Q: What does HISS give for O_i near the a-Al2O3/a-InGa3Zn2O8 interface (0.2 Å from interface 1 in a-InGa3Zn2O8, bonded to 1 O for q = +2 and to 2 Ga + 2 Zn for q = -2) (remark: one site in one model; includes a wider rearrangement of the stack; the same calculation in HSE06 missed its lab check)?
A: The (+2/+1) charge transition level above the VBM of amorphous InGa3Zn2O8 is 1.65 eV.

Task: estimate the r2SCAN result for C on O's site near the interface of amorphous HfO2 on amorphous InGa3Zn2O8 (0.1 Å into the amorphous HfO2 from interface 1) (remark: one site in one model; one charge is only metastable; includes a wider rearrangement of the stack; its depth differs with its charge; the same calculation in HSE06 missed its lab check).
Answer: (+6/+2) charge transition level above the VBM of amorphous InGa3Zn2O8 2.41 eV, (+4/+3) charge transition level above the VBM of amorphous InGa3Zn2O8 3.09 eV, (+2/+1) charge transition level above the VBM of amorphous InGa3Zn2O8 2.99 eV and (+2/-2) charge transition level above the VBM of amorphous InGa3Zn2O8 2.75 eV